Simulation summary

Q: What does PBEsol+D3 give for Ga₂MgS₂Se₂ (C2, #5)?
A: The calculated direct gap E_g,dir is 2.193 eV.